{"formula": "NbTiCSi", "sg": "R3m", "xc": "LDA", "density of states within about 0.2 eV of the Fermi level [states/eV per atom]": 0.620, "mean Fermi velocity [10⁵ m/s]": 4.046}
{"formula": "Ba2IrHgN", "sg": "P4/mmm", "xc": "r2SCAN+SOC", "volume [Å³/atom]": 25.9}
{"formula": "Lu2ScAlO6", "sg": "C2/m", "xc": "GGA-PBEsol", "formation energy [eV/atom]": -3.41}
{"formula": "ordered Cd0.75Zn0.25Se", "sg": "P-43m", "xc": "MS-PBEl", "hole mass (harmonic mean over directions) [m_e]": 0.224}
{"formula": "Sc4AsSe3", "sg": "I4/mmm", "xc": "GGA-PBEsol", "formation energy [eV/atom]": -1.65}
{"formula": "Ga7Ge5", "sg": "Cm", "xc": "r²SCAN", "density of states within about 0.4 eV of the Fermi level [states/eV per atom]": 0.416}
{"formula": "Co8InGaAl6", "sg": "Fmmm", "xc": "GGA-PBEsol", "formation energy [eV/atom]": -0.47}
{"formula": "Ta3Y2S6", "sg": "R32", "case": "lattice parameters set to Ta3In2S6 values", "xc": "GGA-PBEsol", "mean distance to the nearest neighbour [Å]": 2.600, "mean distance from the Y site to its 9 nearest neighbours [Å]": 3.116}
{"formula": "KZn2F5", "sg": "Immm", "xc": "PET-MAD-S 1.6 (machine-learned potential)", "lowest optical phonon at the zone centre (negative if imaginary) [cm⁻¹]": 16.26}
{"formula": "GeTiO3", "sg": "Pm-3m", "xc": "TM", "onset of strong absorption (10 per μm) [eV]": 2.821, "reflectance at 589 nm [%]": 32.38, "refractive index at 589 nm": 3.640, "extinction coefficient at 589 nm": 0.049, "refractive index at 193 nm": 1.365, "extinction coefficient at 193 nm": 2.238}
{"formula": "Sr2MgTe3", "sg": "P-3m1", "case": "P3m1 ordering, 17% unlike pairs", "xc": "HSE", "computed band gap [eV]": 1.89}
{"formula": "HfZr5C6", "sg": "P6/mmm", "xc": "TM", "formation energy [eV/atom]": -0.23}
{"formula": "2H-NbS2", "sg": "P6_3/mmc", "case": "biaxial ε∥ = +0.75%, (0001) plane", "xc": "GFN1-xTB (tight binding)", "remark": "doubtful: it relaxed to a cell whose proportions differ from the given one's by over 8%", "density of states within about 0.2 eV of the Fermi level [states/eV per atom]": 1.429, "energy relative to the unstrained cell [meV/atom]": 1.106, "mean in-plane stress, positive in tension [GPa]": 1.072}
{"formula": "CaMgCo2Si2", "sg": "P-3m1", "xc": "r²SCAN", "density [g/cm³]": 4.103, "mean distance to the nearest neighbour [Å]": 2.481, "lattice constant a [Å]": 4.035, "lattice constant c [Å]": 6.843, "mean distance from the Co site to its 7 nearest neighbours [Å]": 2.424}
{"formula": "UAuP2", "sg": "I4/mmm", "xc": "HISS", "computed band gap [eV]": 0.00}
{"formula": "Ca3Ag2Sn2Sb4", "sg": "P-3m1", "xc": "rev-vdW-DF2", "density of states within about 0.4 eV of the Fermi level [states/eV per atom]": 0.207}
{"formula": "Ra2SrAl2As4", "sg": "C2/m", "xc": "PET-MAD-S 1.6 (machine-learned potential)", "shear modulus (Hill average) [GPa]": 20.48, "Young's modulus (Hill average) [GPa]": 51.80, "Poisson's ratio (Hill average)": 0.265, "longitudinal speed of sound in a polycrystal [km/s]": 3.412, "transverse speed of sound in a polycrystal [km/s]": 1.930, "elastic Debye temperature [K]": 205.7}
{"formula": "Al4Ge4Te3S", "sg": "Pm", "case": "on the lattice of Ga4Ge4Te3S", "xc": "rev-vdW-DF2", "hole mass (harmonic mean over directions) [m_e]": 0.352}
{"formula": "B2Al4As5P", "sg": "P3m1", "xc": "r²SCAN", "elastic constant C13 [GPa]": 39.60, "elastic constant C33 [GPa]": 225.9, "elastic constant C44 [GPa]": 43.48, "Poisson's ratio (Hill average)": 0.245, "Vickers hardness (empirical estimate) [GPa]": 8.169, "longitudinal speed of sound in a polycrystal [km/s]": 6.486}
{"formula": "Zr6MoWN12", "sg": "Cm", "case": "uniaxially strained by +1.5% along [010]", "xc": "GGA-PBEsol", "energy relative to the unstrained cell [meV/atom]": 2.645, "uniaxial stress, positive in tension [GPa]": 4.787}
{"formula": "Na3LiAl4C4", "sg": "P-6m2", "xc": "MS2", "formation energy [eV/atom]": 0.18}
{"formula": "CoAg2Cu2Al5", "sg": "Cm", "xc": "r2SCAN+rVV10", "volume [Å³/atom]": 14.7}
{"formula": "Nb3TeI7", "sg": "P3m1", "case": "uniaxial ε_[11-20] = +1.6%, ε⊥ = 0", "xc": "rev-vdW-DF2", "remark": "doubtful", "hole mass (harmonic mean over directions) [m_e]": 2.313}
{"formula": "RuCo2Si4", "sg": "R-3m", "xc": "r²SCAN", "volume [Å³/atom]": 13.1}
{"formula": "LuYMg6", "sg": "P4/mmm", "case": "on the lattice of LuYIn6", "xc": "GGA-PBEsol", "remark": "doubtful", "density of states within about 0.2 eV of the Fermi level [states/eV per atom]": 0.857}
{"formula": "Cd2SnPbPAs3", "sg": "P1", "case": "biaxial ε∥ = +2%, (001) plane", "xc": "GGA-PBEsol", "longest distance from Sn to its first shell of neighbours [Å]": 2.638, "strain normal to the (001) plane [%]": -2.438}
{"formula": "Mo3S4Te2", "sg": "P-3m1", "xc": "rev-vdW-DF2", "density of states within about 0.2 eV of the Fermi level [states/eV per atom]": 0.374}
{"formula": "Mn3WO8", "sg": "P2", "xc": "HSE", "remark": "not the ground state", "magnetic moment [μB/atom]": 0.92}
{"formula": "MnFe14Co", "sg": "Cmmm", "xc": "PET-OMat-S (machine-learned potential)", "volume [Å³/atom]": 11.4}
{"formula": "Rb2LiGaF6", "sg": "Fm-3m", "case": "lattice parameters set to K2LiGaF6 values", "xc": "PET-MAD-S 1.6 (machine-learned potential)", "shear modulus (Hill average) [GPa]": 34.94, "Young's modulus (Hill average) [GPa]": 91.02, "elastic constant C11 [GPa]": 102.6, "elastic constant C12 [GPa]": 63.94, "elastic constant C44 [GPa]": 51.92, "Poisson's ratio (Hill average)": 0.302}
{"formula": "Al6Se5S", "sg": "P3m1", "case": "biaxial ε∥ = -3%, (0001) plane", "xc": "rev-vdW-DF2", "electron effective mass [m_e]": 0.48}
{"formula": "CaPdS2O", "sg": "Cmcm", "xc": "GGA-PBEsol", "formation energy [eV/atom]": -1.00}